Computed values

Task: estimate the ωB97X-D3(BJ) result for gaseous SnF(hmds)⁺ (doublet, cation of: (bis(trimethylsilyl)amido)fluorotin).
Answer: r(Sn-F) 1.930 Å, r(Sn-N) 2.197 Å and angle subtended at Sn by F and N 85 degrees